Calculated properties

r2SCAN meta-GGA predicts that the complex formed by gallium-site iron and gallium-site boron in hexagonal gallium nitride (in its lowest form at each charge) (remark: not checked against measurements) has a V<sub>rel</sub> (q = +1, E<sub>F</sub> = VBM) of -7.8 Å^3, a relaxation volume in charge state +1 with the Fermi level at the conduction band minimum of -2.1 Å^3, a rate of change of the formation energy with equibiaxial tensile strain in (001), charge +1, Fermi level at the top of the valence band of 90 meV/%, a minimum ∂E<sub>form</sub>/∂ε over orientations, uniaxial tension along [100] with lateral relaxation, charge state +1, Fermi level at E<sub>v</sub> of -10 meV/% and a formation energy change per unit tensile strain under [100] uniaxial stress, highest value over orientations, q = +1, E<sub>F</sub> at the valence band maximum of 81 meV/%.
PBE0-D3(BJ) on r²SCAN+rVV10 geometries gives one H2 molecule in vitreous LaAlO<sub>3</sub> (at one cell's bottleneck, in a ring of 2 Al, 4 La and 6 O atoms, centred 1.61 Å from the nearest atom of the undisturbed glass, closest contact H to O 1.61 Å) (remark: not checked against measurements; a learned potential made the glass; bonds of the glass change; for the intact gas, which may also react with the glass) a permeation activation energy E<sub>P</sub> (maximum along the most favorable pathway through the glass, measured from the free gas) of 1.32 eV and a migration barrier from the lowest-energy site to the highest saddle point on the most favorable path through the glass of 1.35 eV.
r2SCAN meta-GGA gives W at the Cu(111)/Ru(0001) coincidence interface (one solute atom per 0.72 nm², matched at 13:12 surface cells, rotated by 16.1°, Ru strained by -2.7% and -2.7%) (remark: not checked against measurements; an idealized interface, with no sites tried inside the Ru; the conductor would break within itself first) an energy of segregation to the free ruthenium fracture surface from substitutional solution in bulk copper (negative when exothermic) of -0.42 eV.
HSE06 on r²SCAN geometries gives an O atom (bonded to 4 Zn; 2.88 Å from the defect) at interstitial H (charge -1; as a hydroxyl; nearest metals Zn at 2.7 Å, In at 2.7 Å, Zn at 2.8 Å, Zn at 3.1 Å and Zn at 3.1 Å) in a-InZnO (In:Zn = 1:2) (remark: such values missed their lab check; a learned potential made the glass; it may ionize in a larger cell; metals trap two of the electrons, and in HSE06 such forms are almost never as stable as charge +1; includes a lasting rearrangement of the glass) an oxygen-17 quadrupolar coupling C_Q of -3.87 MHz.
RPBE//rev-vdW-DF2 predicts that the reaction Ni(tmeda)Cl2* → Ni(CH3N(CH3)CH2CHN(CH3)CH3)Cl2* + H* on Ni(111) (tmeda: tetramethylethylenediamine) (remark: this method puts whole depositions too far uphill; may be bound too weakly, as this method favours another spin) has a reaction energy with each species adsorbed separately of -0.02 eV.
PBEsol on r²SCAN+rVV10 geometries gives a freestanding (-111)-oriented monoclinic ZrO<sub>2</sub> (P21/c) thin film with a thickness of 6 cation layers (bare, doped with 2 Gd for Zr and 1 O vacancy per 44 Å² cell, dopants in the second cation layer) (remark: the same calculation in r2SCAN+rVV10 missed its lab check; includes a move of the O vacancy to the surface) a ΔE<sub>seg</sub> with respect to the film centre (negative favours segregation) of -0.518 eV per Gd.
RPBE predicts that Ni at the Σ13 (320)[001] STGB in fcc Cu (one solute atom per 0.69 nm²) (remark: only its sign in r2SCAN was checked against measurements) has a free-surface minus interface segregation energy per solute atom (Rice-Wang, negative = embrittling), with the most stable site on either fracture surface of 0.02 eV.
r²SCAN on HSE06 geometries predicts that the complex formed by an interstitial fluorine atom and carbon-site boron in 4H-silicon carbide (space group No. 186) (4H polytype, charge -1, spin 1/2, on the quasi-cubic site of C, about Cs symmetry, nucleus: Si with 3 C at 1.87 to 1.90 Å and 1 B at 1.91 Å, 1.91 Å from the atom with the most spin) (remark: this charge is never the stable one) has a net spin within the atom's Voronoi cell of 0.041 electrons.
r²SCAN+rVV10//rev-vdW-DF2 predicts that the reaction MoH2(EtCp)2* → MoH2(EtCp)* + (EtCp)* on Mo(110) (remark: the same calculation in rev-vdW-DF2 missed its lab check; an adsorbate's ring lies on the surface, and has nearly left its metal; it probably has a faster way to split) has a reaction barrier measured from the adsorbed reactant of 0.38 eV.
HSE06 hybrid DFT gives oxygen-site nitrogen in cubic yttrium oxide (space group No. 206) (net spin 1 μB at charge +2 and 0 μB at charge +1) (remark: one charge is never the lowest (negative U); the spin is unsure; the host also self-traps holes; such energies were too low in their lab check) a vertical transition energy for radiative hole capture, initial charge state +1 of 0.72 eV and an optical ionization energy (vertical) for hole detrapping from charge +2 of 3.35 eV.
r2SCAN meta-GGA predicts that N on O's site in amorphous In-Ga-Zn oxide (In:Ga:Zn = 1:4:1) (at an O site originally bonded to Ga at 1.85 Å, Ga at 1.91 Å, Ga at 2.01 Å) (remark: a learned potential made the glass; not checked against measurements, and a related check on crystals missed; one site in one model; includes a lasting rearrangement of the glass) has a V_O filling energy per ½N<sub>2</sub> (charge 0 vacant, -1 occupied, ε<sub>F</sub> at the CBM, negative if energy is released) of -0.40 eV and a V_O filling energy per ½N<sub>2</sub> (charge +2 vacant, -1 occupied, ε<sub>F</sub> at the CBM, negative if energy is released) of -0.07 eV.
RPBE ΔSCF on r²SCAN+rVV10 geometries predicts that a surface Al atom (bonded to 6 Al, and to Cl of the adsorbate; 0.3 Å above the adsorbate-free surface's top heavy atom; one of 4 alike) beside intact adsorbed MoCl5 on uncovered (111) face of aluminum (coverage 0.91 per nm²) (remark: its lab check passed, but had no case like this; may be in another magnetic state) has an Al 2p3/2 binding energy (referenced to the Fermi level, calibrated to one measured line) of 72.85 eV and a ΔE<sub>B</sub>(Al 2p3/2) relative to the substrate line of 0.21 eV.
HSE06 hybrid DFT predicts that dysprosium-site cobalt in cubic dysprosium oxide (space group No. 206) (on the 8a site with 6 O neighbours at a mean 2.28 Å) (remark: less sure for a partly filled d or f shell; the host's gap may be too narrow; this method missed its lab check) has an E(0/+) - E<sub>VBM</sub> of 0.84 eV, an E<sub>CBM</sub> - E(0/+) of 4.63 eV, an E(-/0) - E<sub>VBM</sub> of 2.18 eV and an E<sub>CBM</sub> - E(-/0) of 3.29 eV.
PBE0-D3(BJ)//ωB97X-D3(BJ) predicts that the gas-phase dissociative electron attachment e⁻ + Zr(OMe)4(OMe2) → Zr(OMe)3(OMe2)⁻ (as loosely held pieces) + OCH3 (remark: not checked against measurements) has a thermochemical threshold at 0 K of 4.61 eV.
rev-vdW-DF2//r²SCAN+rVV10 gives the etch step (*N)2(*NH)Si(OH) + HF(g) + NH3(g) → (*N)(*NH)SiF(OH) + *NH + NH3(g) (HF breaking the Si-N back bond (to *N), with NH3 as the proton's relay) on β-Si3N4(0001) with 6.0 OH and 6.0 NH per nm² (1.50 nm² cell) (remark: r2SCAN+rVV10 missed its lab check on barriers; a higher saddle may lie on the way; the saddle covers only a later part of the step; the saddle covers only part of the step; the surface is metastable, as it has a lower form) a transition-state energy relative to the adsorbed products of 0.24 eV.
r2SCAN meta-GGA gives the Σ3 (112)[1-10] symmetric tilt CSL boundary in CsCl-type IrAl with Ir substituted by Sn (most stable site, one solute atom per 0.88 nm²) a minimum Sn-Ir distance from the solute of 2.61 Å, a minimum Sn-Al distance from the solute of 2.73 Å, a Bader partial charge of the Sn impurity atom of -0.04 e and a volume of the Voronoi polyhedron around the Sn solute of 15.4 Å^3.
r2SCAN meta-GGA gives Bi at the coincidence interface of Cu(111) with Ti(0001) (one solute atom per 0.66 nm², matched at 4:3 surface cells, rotated by 30°, Ti strained by -0.6% and -0.6%) (remark: not checked against measurements; an idealized interface, with no sites tried inside the Ti; the conductor would break within itself first) an energy of segregation to the free titanium fracture surface from substitutional solution in bulk copper (negative when exothermic) of -3.52 eV.
LAK on r²SCAN geometries predicts that an O atom (bonded to 2 In and 2 Zn; 3.38 Å from the defect) at interstitial H (charge +1; as a hydroxyl; nearest metals Ga at 2.5 Å, In at 2.7 Å, Zn at 2.7 Å, Zn at 2.7 Å and Zn at 2.9 Å) in amorphous mixed oxide of indium, gallium and zinc in the atomic proportions 1:1:2 (remark: such values missed their lab check; a learned potential made the glass) has an oxygen-17 quadrupolar coupling C_Q of 2.08 MHz.
rev-vdW-DF2 predicts that the band of the Hf-N stretch of NH bonded to Al and Hf (mixed with the Hf-N stretch of NH2 bonded to Hf; one mode per cell) at the reacting site before the step N-H* + N-Hf(NH2)3* → (N)2Hf(NH2)2* + NH3 (earlier: HfCl4 binds at N-H and loses Cl as HCl, then NH3 replaces the grafted group's Cl with NH2, releasing HCl (three times)) on NH<sub>2</sub>/H-terminated AlN(10-10) (one NH<sub>2</sub> on each surface Al, one H on each surface N) (0.9 nm² cell) has a mean bond length ⟨r⟩ of the stretching bonds of 2.049 Å.
r²SCAN with semicore states gives an O atom (bonded to 4 In at 2.14 to 2.26 Å) in amorphous mixed oxide of indium, gallium and zinc in the atomic proportions 10:1:1 (defect-free, quenched sample 7) (remark: such values missed their lab check; a learned potential made the glass) an oxygen-17 quadrupolar coupling C_Q of 2.72 MHz.
r²SCAN molecular dynamics predicts that the recoil ejection of SiHF from the surface of H-terminated Si<sub>0.5</sub>Ge<sub>0.5</sub>(100)-(2×1) (one H per dimer atom) after addition of 3.3 HF per nm² (kick along the outward normal to the group SiHF as a whole, which has 2 Si-Ge bonds to the surface and whose Si lies 3.13 Å below the highest atom, 1.22 nm² cell at 0 K) (remark: not checked against measurements; the threshold for a recoil of one of its atoms alone could be quite different) has a threshold energy for recoil ejection of 5.34 eV and an E<sub>th</sub>(recoil)/E<sub>removal</sub>(frozen atoms) of 1.28.
r2SCAN meta-GGA gives silicon-site gold in orthorhombic rhodium silicide (space group No. 62) (remark: not checked against measurements) a heat of solution of gold (references: bulk Au and bulk Si) of 3.36 eV.
r²SCAN ΔSCF on r²SCAN+rVV10 geometries gives a surface O atom (bonded to 2 La, and to Ti of the adsorbate; 0.1 Å below the adsorbate-free surface's top heavy atom) beside the adsorbed product of the step O-H* + Ti(NMe2)4 → O-Ti(NMe2)3* + HNMe2 on hydroxylated hexagonal La2O3(0001), with 10.0 OH per nm² (coverage 0.83 per nm²) (remark: its lab check passed, but had no case like this; one of several forms of this termination; the surface is metastable, as it has a lower form; the substrate's O line converged slowly; the product may have lower forms; a little less sure, as it converged slowly) a ΔE<sub>B</sub>(O 1s) relative to the substrate line of 0.80 eV and an O 1s XPS shift due to final-state effects, measured from the substrate's own peak of 0.11 eV.
HISS predicts that N on O's site near the interface of amorphous SiO2 on β-Ga2O3(-201) (3.1 Å into the β-Ga2O3 from interface 1) (remark: one site in one model; shallow levels aren't counted) has a favored defect charge state with the Fermi level at E<sub>V</sub> of β-Ga<sub>2</sub>O<sub>3</sub> of 1 e and a thermodynamically stable charge state with Fermi level at the conduction band edge of β-Ga<sub>2</sub>O<sub>3</sub> of -1 e.